HSE06 predicts that Al on Zr's site next to Ti on Hf's site in HfZrO4 (Pc) (polar orthorhombic phase, Hf and Zr in alternate (001) planes, charge -2, spin 1/2, about C1 symmetry, nucleus: O with 1 Ti at 2.11 Å, 2 Zr at 2.15 to 2.31 Å and 1 Hf at 2.18 Å, 2.11 Å from the atom with the most spin) has a ¹⁷O Fermi contact term of 2.68 MHz, an A_dip(¹⁷O) (A∥ = A_iso + 2A_dip) of -1.90 MHz, a ¹⁷O NQCC of -1.05 MHz, an EFG asymmetry parameter η of 0.22, a site spin magnetisation (Voronoi-cell integration) of 0.016 electrons and a l = 1 component of the spin population in the atom's PAW sphere of 0.001 electrons.
PBEsol on HSE06 geometries gives a nickel dopant on an aluminum site in corundum (Al₂O₃) (charge -1, spin 1, about C3 symmetry, nucleus: O with 4 Al at 1.83 to 2.01 Å, 4.2 Å from the atom with the most spin, mean of 3 alike) a ¹⁷O Fermi contact term of -1.51 MHz, an A_dip(¹⁷O) (A∥ = A_iso + 2A_dip) of -0.40 MHz, a ¹⁷O NQCC of 2.14 MHz and a site spin magnetisation (Voronoi-cell integration) of 0.004 electrons.
HSE06 predicts that a defect pair of a boron dopant on a magnesium site and a boron dopant on a magnesium site in MgO (Fm3̄m) (charge +1, spin 1/2, about C2 symmetry, nucleus: O with 1 B at 1.49 Å and 5 Mg at 2.10 to 2.41 Å, 1.49 Å from the atom with the most spin, mean of 2 alike) (remark: this charge is never the stable one) has a ¹⁷O Fermi contact term of -24.1 MHz, an A_dip(¹⁷O) (A∥ = A_iso + 2A_dip) of -10.6 MHz, a ¹⁷O NQCC of -4.51 MHz, an EFG asymmetry parameter η of 0.19, a site spin magnetisation (Voronoi-cell integration) of 0.059 electrons and a s contribution to the site's PAW-sphere spin magnetisation of 0.003 electrons.
PBEsol on HSE06 geometries gives a cadmium dopant on an indium site in c-In₂O₃ (charge 0, spin 1/2, on the In site with 6 O at a mean 2.19 Å, about C2 symmetry, nucleus: O with 3 In at 2.15 to 2.20 Å and 1 Cd at 2.25 Å, 2.82 Å from the atom with the most spin, mean of 2 alike) a ¹⁷O Fermi contact term of -10.5 MHz, an A_dip(¹⁷O) (A∥ = A_iso + 2A_dip) of -22.8 MHz, a ¹⁷O NQCC of -0.59 MHz and a site spin magnetisation (Voronoi-cell integration) of 0.150 electrons.
PBEsol on HSE06 geometries gives a defect pair of an oxygen vacancy defect and a calcium dopant on a zirconium site in monoclinic ZrO₂ (charge -1, spin 1/2, on the O site with 3 Zr at a mean 2.09 Å, about C1 symmetry, nucleus: O with 4 Zr at 2.16 to 2.27 Å, 2.21 Å from the atom with the most spin) a ¹⁷O Fermi contact term of -5.64 MHz, an A_dip(¹⁷O) (A∥ = A_iso + 2A_dip) of -1.45 MHz, a ¹⁷O NQCC of -0.53 MHz and a site spin magnetisation (Voronoi-cell integration) of 0.011 electrons.
PBEsol on HSE06 geometries predicts that a technetium dopant on a tin site in rutile SnO₂ (P4₂/mnm) (charge +1, spin 1, about C2h symmetry, nucleus: O with 1 Tc at 1.99 Å and 2 Sn at 2.09 to 2.10 Å, 1.99 Å from the atom with the most spin, mean of 2 alike) has a ¹⁷O Fermi contact term of -1.21 MHz, an A_dip(¹⁷O) (A∥ = A_iso + 2A_dip) of -4.36 MHz, a ¹⁷O NQCC of 5.35 MHz and a site spin magnetisation (Voronoi-cell integration) of 0.095 electrons.
r2SCAN on HSE06 geometries predicts that a defect pair of an yttrium vacancy defect and a nitrogen dopant on an oxygen site in cubic Y₂O₃ (Ia3̄) (charge 0, spin 1, on the Y site with 6 O at a mean 2.28 Å, about C1 symmetry, nucleus: O with 4 Y at 2.29 to 2.31 Å, 3.71 Å from the atom with the most spin) (remark: in a test radical the isotropic part was over 25% off the all-electron value) has a ¹⁷O Fermi contact term of -0.88 MHz and an A_dip(¹⁷O) (A∥ = A_iso + 2A_dip) of -0.60 MHz.
r2SCAN on HSE06 geometries predicts that a defect pair of an oxygen vacancy defect and a lanthanum dopant on a hafnium site in ferroelectric orthorhombic HfO₂ (charge 0, spin 1/2, on the O site with 3 Hf at a mean 2.10 Å, about C1 symmetry, nucleus: O with 4 Hf at 2.12 to 2.24 Å, 2.17 Å from the atom with the most spin) (remark: the electron may be partly the host's own; in a test radical the isotropic part was over 25% off the all-electron value) has a ¹⁷O Fermi contact term of -10.9 MHz and an A_dip(¹⁷O) (A∥ = A_iso + 2A_dip) of -1.27 MHz.
PBEsol on HSE06 geometries predicts that an iridium dopant on a zinc site in wurtzite ZnO (charge 0, spin 3/2, about C3v symmetry, nucleus: O with 3 Zn at 1.96 to 1.97 Å and 1 Ir at 2.13 Å, 2.13 Å from the atom with the most spin) has a ¹⁷O Fermi contact term of -15.0 MHz, an A_dip(¹⁷O) (A∥ = A_iso + 2A_dip) of -3.19 MHz, a ¹⁷O NQCC of -1.84 MHz and a site spin magnetisation (Voronoi-cell integration) of 0.155 electrons.
r2SCAN on HSE06 geometries gives a magnesium dopant on a germanium site in hexagonal GeO₂ (charge +2, spin 2, about C1 symmetry, nucleus: O with 2 Ge at 1.72 to 1.75 Å, 4.94 Å from the atom with the most spin) (remark: a lower, rearranged state exists; the ground state is unsure; in a test radical the isotropic part was over 25% off the all-electron value) a ¹⁷O Fermi contact term of -0.40 MHz and an A_dip(¹⁷O) (A∥ = A_iso + 2A_dip) of -3.46 MHz.
r2SCAN on HSE06 geometries gives a defect pair of a sodium interstitial defect and a gallium dopant on a silicon site in α-quartz SiO₂ (charge +1, spin 1/2, about C1 symmetry, nucleus: O with 2 Si at 1.60 to 1.63 Å, 2.54 Å from the atom with the most spin) (remark: HSE06, which gave the structure, may spread the hole too far; in a test radical the isotropic part was over 25% off the all-electron value) a ¹⁷O Fermi contact term of -15.9 MHz and an A_dip(¹⁷O) (A∥ = A_iso + 2A_dip) of -15.6 MHz.
r2SCAN on HSE06 geometries gives a defect pair of a silicon-on-hafnium antisite defect and a silicon-on-hafnium antisite defect in hafnon (HfSiO₄) (charge +3, spin 3/2, about C1 symmetry, nucleus: O with 1 Si at 1.68 Å and 1 Hf at 2.18 Å, 2.82 Å from the atom with the most spin) (remark: in a test radical the isotropic part was over 25% off the all-electron value) a ¹⁷O Fermi contact term of -31.5 MHz and an A_dip(¹⁷O) (A∥ = A_iso + 2A_dip) of -37.8 MHz.
PBEsol on HSE06 geometries gives a defect pair of a zinc dopant on a gallium site and an aluminum dopant on a gallium site in β-Ga₂O₃ (charge +1, spin 1, on the Ga site with 4 O at a mean 1.84 Å and the Ga site with 6 O at a mean 2.00 Å, about C1 symmetry, nucleus: O with 1 Ga at 1.92 Å, 1 Al at 1.97 Å and 1 Zn at 2.02 Å, with the most spin) a ¹⁷O Fermi contact term of -17.1 MHz, an A_dip(¹⁷O) (A∥ = A_iso + 2A_dip) of -40.6 MHz, a ¹⁷O NQCC of -5.38 MHz and a site spin magnetisation (Voronoi-cell integration) of 0.525 electrons.
PBEsol on HSE06 geometries gives a phosphorus dopant on a silicon site in zircon (ZrSiO₄) (charge -2, spin 1/2, about C1 symmetry, nucleus: O with 1 P at 1.66 Å and 2 Zr at 2.10 to 2.22 Å, 1.66 Å from the atom with the most spin) (remark: this charge is never the stable one) a ¹⁷O Fermi contact term of -41.3 MHz, an A_dip(¹⁷O) (A∥ = A_iso + 2A_dip) of -11.8 MHz, a ¹⁷O NQCC of -2.92 MHz and a site spin magnetisation (Voronoi-cell integration) of 0.086 electrons.
r2SCAN on HSE06 geometries gives a defect pair of an indium vacancy defect and a nitrogen dopant on an oxygen site in InGaZnO₄ (P2/m) (Ga and Zn ordered in rows, charge -1, spin 1/2, on the In site with 6 O at a mean 2.19 Å and the O site with 1 Ga and 3 In at a mean 2.15 Å, about C1 symmetry, nucleus: O with 2 Ga at 1.88 to 1.95 Å and 2 Zn at 2.00 to 2.25 Å, 2.72 Å from the atom with the most spin) (remark: this charge is never the stable one; in a test radical the isotropic part was over 25% off the all-electron value) a ¹⁷O Fermi contact term of -16.7 MHz and an A_dip(¹⁷O) (A∥ = A_iso + 2A_dip) of -5.14 MHz.
r2SCAN on HSE06 geometries gives a rhodium dopant on a titanium site in tetragonal SrTiO₃ (I4/mcm) (charge 0, spin 1/2, about C1 symmetry, nucleus: O with 1 Ti at 1.95 Å, 1 Rh at 1.96 Å and 3 Sr at 2.68 to 2.76 Å, 1.96 Å from the atom with the most spin, mean of 2 alike) (remark: some of the distortion may be the host's own; in a test radical the isotropic part was over 25% off the all-electron value) a ¹⁷O Fermi contact term of -7.60 MHz and an A_dip(¹⁷O) (A∥ = A_iso + 2A_dip) of -11.0 MHz.
HSE06 gives a vanadium dopant on a titanium site in anatase TiO₂ (charge 0, spin 1/2, about Cs symmetry, nucleus: O with 2 Ti at 1.88 to 1.90 Å and 1 V at 2.08 Å, 2.08 Å from the atom with the most spin) a ¹⁷O Fermi contact term of 0.35 MHz, an A_dip(¹⁷O) (A∥ = A_iso + 2A_dip) of -3.15 MHz, a ¹⁷O NQCC of 1.79 MHz, an EFG asymmetry parameter η of 0.37, a site spin magnetisation (Voronoi-cell integration) of 0.017 electrons and a l = 1 component of the spin population in the atom's PAW sphere of 0.006 electrons.